Calculated properties

Pb3Fe2Mn4Ge3 (space group Pmmm, No. 47), 1 + 1 superlattice; PET-OMat-S (machine-learned potential); K_0: 83 GPa
Po2Bi2S, 2D sheet, two layers, parallel, Po over Po; rev-vdW-DF2; ionisation energy: 4.98 eV
GaNi4FeMnSi (space group P4/mmm, No. 123), 1 + 1 superlattice; DFT (PBEsol); volumetric mass density: 8.246 g/cm3; mean nearest-neighbour (NN) spacing: 2.461 angstrom; lattice parameter along the a axis: 3.644 angstrom; unit-cell edge length c: 6.724 angstrom; mean Ga–neighbor distance (12 nearest neighbors): 2.536 angstrom; mean Si–neighbor distance (12 nearest neighbors): 2.487 angstrom
Sn2Cr3V3 (space group R32, No. 155), 1 + 1 superlattice; r2SCAN+rVV10; E_f: 0.10 eV/atom
rock-salt CdTe; DFT (r2SCAN); lattice parameter along the a axis: 6.085 angstrom; volumetric mass density: 7.075 g/cm3; mean nearest-neighbour (NN) spacing: 3.043 angstrom; mean Cd–neighbor distance (6 nearest neighbors): 3.043 angstrom [experimental value: CdTe (F-43m): density 5.85 g/cm³ (300 K)]
Ga2K2O2TeS (space group Pmm2, No. 25), 2 + 2 superlattice; LAK (remark: doubtful: the k-mesh, or the interpolation on it, may be too coarse); DOS within ~0.4 eV of E_F: 0.146 states/eV per atom
In2BiYO6 (space group P-3m1, No. 164), 1 + 1 superlattice; HSE03; calculated band-gap energy: 2.12 eV
CuIr4Fe3 (space group P4/mmm, No. 123); WC (remark: not the ground state); DOS within ~0.4 eV of E_F: 1.122 states/eV per atom; spin polarization near the Fermi level: -9.24 %; largest atomic spin magnetic moment: 2.416 μB
NbSe2 (space group R-3m); DFT (LDA); DOS within ~0.4 eV of E_F: 0.545 states/eV per atom
GeSb2Se4, 2D sheet, two layers, turned 180°, Se over Ge; hybrid DFT (HSE06) (remark: doubtful: the k-mesh, or the interpolation on it, may be too coarse); E_vac − E_F: 5.83 eV
GeP, sheet, two layers, turned 180°, P over Ge; DFT (r2SCAN); conduction band minimum below the vacuum level: 4.57 eV
CdZn2BiSb (space group P3m1), 1 + 1 superlattice; WC; DOS within ~0.4 eV of E_F: 0.322 states/eV per atom